Computed values

## H-terminated 4H-SiC(000-1), neutral O atom on C's site, periodic cell with a 0.98 nm² cross section
r2SCAN+rVV10 results
remark: a state is metallic, and so sensitive to the k-mesh
Hirshfeld charge of the O atom (in the top atomic layer, without that site's H): -0.22 e